SiO2 in P3121, α-quartz structure, in biaxial tension in (10-10), equal strains in the plane, free along its normal / r2SCAN (remark: not checked against measurements) / ideal strength normalized by the biaxial modulus 0.353